Crystal & Space group & Theory & Result \\
\hline
Sc₂Mg₂PdPt₂Zn & #115 & DFT (r2SCAN) & Sc–Pd nearest-neighbor distance 2.78 angstrom; Sc–Pt nearest-neighbor distance 2.78 angstrom; Mg–Pd nearest-neighbor distance 2.79 angstrom; Mg–Pt nearest-neighbor distance 2.79 angstrom; Mg–Zn nearest-neighbor distance 2.80 angstrom \\
Lu(SH)S & #36 & r²SCAN+rVV10 & CB effective mass mn* within the layers 0.66 m0; electron effective mass for density of states calculations 1.2 m0; effective conduction band density of states (300 K) 3.4e+19 cm⁻³; energy offset of the second conduction band from the first 0.35 eV; hole effective mass 0.69 m0; hole effective mass parallel to the layers 0.49 m0 \\